Simulation summary

diamond (C), C_i-C_i pair, charge -1, spin 1/2, about C1 symmetry, nucleus: C with 4 C at 1.53 to 1.55 Å, 2.4 Å from the atom with the most spin; PBEsol on HSE06 geometries; A_iso(¹³C) 31.2 MHz; dipolar ¹³C hyperfine coupling constant T (A∥ = a_iso + 2T) 1.48 MHz; Voronoi spin population of the atom 0.020 electrons
4H-SiC [P63mc], Co on Si's site, 4H polytype, charge -2, spin 3/2, on the hexagonal site of Si, about C3v symmetry, nucleus: C with 3 Si at 1.82 Å and 1 Co at 2.03 Å, 2.03 Å from the atom with the most spin; DD-PBE0 on HSE06 geometries; A_iso(¹³C) 1.66 MHz; dipolar ¹³C hyperfine coupling constant T (A∥ = a_iso + 2T) 1.96 MHz; Voronoi spin population of the atom 0.054 electrons